First-principles data

Mn2CuCoSe4 (P-42m) was studied in optB88-vdW (remark: doubtful), where its density of states within about 0.2 eV of the Fermi energy equals 0.509 states/eV per atom, its spin polarization around the Fermi energy equals 84.71 % and its largest local spin magnetic moment μ_spin equals 3.495 μB. Within rVV10, CH3N3O2Se (P-1) (at 8 GPa) (remark: without LO-TO splitting) is found to have a highest-frequency Γ mode without LO–TO splitting of 3158 cm-1. Within WC, Ni5S (C2/m) is found to have a density of states within about 0.2 eV of the Fermi energy of 1.225 states/eV per atom. Ga2Al2NAs3 (P-4m2) was studied in DFT-PBEsol, where its atomic volume equals 19.5 Å^3/atom. Cr8Ru (I4/mmm) (+3% biaxial strain in the (001) plane) was studied in DFT-r2SCAN, where its out-of-plane strain ε_⊥ for the (001) orientation equals -1.841 %. LiAg2MoO3F3 (R3) was studied in DFT (LDA), where its calculated direct band gap equals 2.191 eV. CdSn5Te6 (C2/m) (+2% biaxial strain in the (001) plane) was studied in DFT-HSE06, where its calculated energy band gap equals 0.00 eV. Within DFT-r2SCAN, DyAuPd4 (F-43m) is found to have a density of states within about 0.2 eV of the Fermi energy of 1.728 states/eV per atom, a spin polarization around the Fermi energy of -67.46 % and a largest local spin magnetic moment μ_spin of 4.903 μB. Within DFT-PBEsol, Hf3TaP4 (P3m1) (on the lattice of Hf3ZrP4) is found to have a density of states within about 0.2 eV of the Fermi energy of 0.356 states/eV per atom. Within AM05, Fe3Pd2Ni (C2/m) (at 9 GPa) is found to have a density of states within about 0.2 eV of the Fermi energy of 0.697 states/eV per atom, a spin polarization around the Fermi energy of -60.11 % and a largest local spin magnetic moment μ_spin of 2.728 μB. Within GW (G0W0@r2SCAN), SrCu2O2 (I41/amd) (+0.5% biaxial strain in the (110) plane) is found to have a calculated energy band gap of 2.73 eV. Measurements on unstrained SrCu2O2 (tetragonal, I41/amd) find a band gap of 3.3 eV (direct). Within DFT-HSE06, TaRh (Pmma) is found to have a calculated energy band gap of 0.00 eV. Experimentally, TaRh (phase not stated) has a band gap of 0 eV (a metal, no gap). Sc2Ni9Ga (P4/mmm) was studied in DFT-PBEsol, where its magnetic moment equals 0.13 Bohr magnetons per atom. Within PET-MAD-S 1.6+D3(BJ) (machine-learned potential), MgZnSSe (Pm) (+0.8% biaxial strain in the (001) plane) is found to have an atomic volume of 22.5 Å^3/atom. Within WC, Ba2AuP (R3m) (remark: doubtful) is found to have a hole conductivity effective mass (directional harmonic mean) of 2.279 m_e. Ta2MoGe2Si4 (C2) was studied in PET-OMat-S (machine-learned potential), where its ΔE_f equals -0.34 eV per atom. Ti2Zr2S7Se (P3m1) (on the lattice of Hf2Zr2S7Se) was studied in r2SCAN+D3(BJ), where its nearest-neighbor distance averaged over all atoms equals 2.530 Å and its ⟨d⟩ from the Ti site to its 6 NNs equals 2.482 Å. thortveitite-type scandium pyrogermanate (C2/m) (at 12 GPa) was studied in DFT-PBEsol, where its absorption edge at α = 10 μm⁻¹ equals 5.135 eV, its R(589 nm) equals 11.69 %, its refractive index at 589 nm equals 2.039, its extinction coefficient at 589 nm equals 0.000 and its extinction coefficient at 193 nm equals 0.876. In experiments on Sc2Ge2O7 (C2/m) at ambient pressure, the refractive index is 1.847. Within DFT-HSE06, Pb6IrO (P-31m) (remark: without LO-TO splitting) is found to have a highest-frequency Γ mode without LO–TO splitting of 223 cm-1. Within HSE06+D3(BJ), C16H12N2O8PtS4 (P-1) (at 4 GPa) (remark: doubtful: the cell isn't fully relaxed) is found to have a calculated energy band gap of 1.91 eV. Within DFT-HSE06, PbTiP2O8 (C2/m) is found to have a calculated direct band gap of 4.285 eV. Al2PAs (Pmn21) was studied in vdW-DF-cx, where its hole conductivity effective mass (directional harmonic mean) equals 0.389 m_e. Within rev-vdW-DF2, CaNiSi2 (P63/mmc) is found to have a density of states within about 0.2 eV of the Fermi energy of 0.312 states/eV per atom. Within optB88-vdW, cadmium aluminate (CdAl2O4) (P-42m) (remark: doubtful) is found to have a hole conductivity effective mass (directional harmonic mean) of 4.787 m_e. Within PET-OMat-S (machine-learned potential), Na2ZnMnCl6 (R3) is found to have a K_0 of 33 GPa. La3TiAl2O9 (P-3m1) (+1.5% biaxial strain in the (11-20) plane) was studied in PBEsol+DMFT, where its long-time d-shell moment in the paramagnet (maximum over sites) equals 0.904 μB and its max. d-shell μ_inst equals 1.358 μB. Pb4Sn3S6Se (Cm) (-1% uniaxial strain along [010]) was studied in DFT-PBEsol, where its total energy per atom referenced to zero strain equals 0.541 meV per atom and its uniaxial stress (tension positive) equals -0.621 GPa. Within HSE06@PBE, a sheet of As4S3Te3 (-1.5% biaxial strain in its plane) is found to have a calculated direct band gap of 1.582 eV. Within HSEsol, discandium carbide (Sc2C) (P-3m1) (-2.25% biaxial strain in the (0001) plane) is found to have a density of states within about 0.2 eV of the Fermi energy of 0.503 states/eV per atom, a Fermi-surface average of v_F of 2.747 10⁵ m/s, a total energy per atom referenced to zero strain of 15.53 meV per atom and a mean in-plane stress σ_∥ (positive = tensile) of -6.645 GPa. Cd3Zn3S2Se4 (P3m1) was studied in DFT-PBEsol, where its elastic-constant Debye temperature T_D equals 228.8 K. Bi7PS12 (Pm) was studied in BEEF-vdW, where its calculated direct band gap equals 0.891 eV. Within DFT-HSE06, NbZrSTe3 (P3m1) (remark: doubtful: it includes the strain energy of another functional's geometry) is found to have a ΔE_f of -0.85 eV per atom.